DFT results

According to r2SCAN+SOC, the neutral Pd(i) defect in PdPt2Y (space group P4/mmm) (32 atoms per supercell, pure elements as reference) (remark: doubtful: it includes the strain energy of another functional's geometry) has a formation enthalpy of 1.84 eV.